Simulation summary

| Compound | Space group | Case | Theory | Remark | Result |
|---|---|---|---|---|---|
| RbLiWO$_{4}$ | P6$_{3}$ | - | DFT-PBEsol | - | V/N 18.2 Å³/atom |
| AuVSe$_{2}$ | R$\bar{3}$m | pressure: 15 GPa | DFT-PBEsol | - | V/N 16.3 Å³/atom |
| C$_{5}$H$_{5}$NO$_{3}$ | P$\bar{1}$ | - | optPBE-vdW | doubtful | electron effective mass m* 3.38 m0 |
| Cu$_{2}$ZnSnO$_{4}$ | P$\bar{1}$ | C2/m ordering | DFT-PBEsol | - | V/N 12.5 Å³/atom |
| HgTiPt$_{6}$ | P4/mmm | - | DFT-r2SCAN | - | heat of formation -0.52 eV atom⁻¹ |
| Hf$_{2}$ZrSn$_{2}$Te$_{10}$ | P$\bar{3}$m1 | - | DFT-r2SCAN | - | computed E$_{gap}$ 0.00 eV |
| ordered CoVSe$_{1.5}$S$_{1.5}$ | Pm | - | DFT-PBEsol | - | DOS near E$_{F}$ (about ±0.2 eV) 0.570 states/eV per atom |
| L21 MnPd$_{2}$Sb | - | - | DFT-PBEsol | - | heat of formation -0.29 eV atom⁻¹ |
| B$_{2}$PAs | I$\bar{4}$2d | -0.8% strain applied along the [001] axis | DFT-r2SCAN | - | electron effective mass m* 0.29 m0 |
| CuNb | Pm$\bar{3}$m | - | SevenNet-l3i5 (machine-learned potential) | - | V/N 15.3 Å³/atom |
| Rh$_{2}$CoNiAl$_{4}$ | P4/mmm | - | DFT-PBEsol | - | V/N 12.3 Å³/atom |
| C$_{5}$H$_{9}$Cl$_{4}$Hg$_{2}$NO$_{2}$ | P1 | - | DFT (LDA) | - | electron effective mass m* 1.01 m0 |
| Mo$_{3}$Ru$_{3}$Ga$_{2}$ | R3m | +2% (0001) biaxial strain | DFT-r2SCAN | - | V/N 14.8 Å³/atom |
| Hf$_{3}$VC$_{3}$N | R3m | - | PET-MAD-S 1.6 (machine-learned potential) | - | B$_{0}$ 229 GPa |
| FeNi$_{2}$Se$_{4}$ | C2/m | ↑↑↓ | DFT-r2SCAN | - | DOS near E$_{F}$ (about ±0.4 eV) 0.531 states/eV per atom; spin polarisation of the electronic states near the Fermi level 32.99 %; largest local magnetic moment (spin contribution) 3.231 μB |
| SrNi$_{2}$F$_{8}$ | I422 | - | PBE+U | - | heat of formation -2.46 eV atom⁻¹ |
| URuB$_{4}$ | Cmmm | +1% strain applied along the [001] axis | DFT-PBEsol | - | DOS near E$_{F}$ (about ±0.4 eV) 0.934 states/eV per atom; total energy per atom referenced to zero strain 1.180 meV atom⁻¹; uniaxial tensile stress (negative in compression) 3.612 GPa |
| Ca2Ti2O5 | Pmmm | - | PBEsol+DMFT | - | highest long-lived on-site d-electron moment in the paramagnetic (PM) phase 0.272 μB; highest instantaneous on-site magnetic moment of the d electrons 1.311 μB; effective mass enhancement 1.424 |
| MnIr$_{3}$Al$_{2}$ | P$\bar{3}$m1 | pressure: 20 GPa | vdW-DF-C09 | - | DOS near E$_{F}$ (about ±0.2 eV) 0.324 states/eV per atom; spin polarisation of the electronic states near the Fermi level 97.53 %; largest local magnetic moment (spin contribution) 3.335 μB |
| ilmenite-type ZnSnO3 | R-3 | +2.25% shear strain between [11-20] and [0001] | PET-OMat-S (machine-learned potential) | - | total energy per atom referenced to zero strain 0.348 meV atom⁻¹; τ$_{shear}$ 0.399 GPa |
| lanthanum orthotantalate (LaTaO$_{4}$) | Pbca | +1.2% (001) biaxial strain | rev-vdW-DF2 | - | harmonic average of the effective mass of holes over crystal directions 2.179 m0 |
| cubic CsPbBr3 | Pm-3m | - | GLLB-SC | - | electron effective mass m* 0.25 m0 |
| CdSc$_{4}$Sb$_{4}$Se | R3m | in the unit cell of CdAl$_{4}$Sb$_{4}$Se | DFT-r2SCAN | - | computed lowest direct bandgap 1.104 eV |
| ordered GaP$_{0.5}$Sb$_{0.5}$ | Pmc2$_{1}$ | in the unit cell of Al$_{2}$PSb | DFT-HSE06 | - | computed E$_{gap}$ 0.84 eV |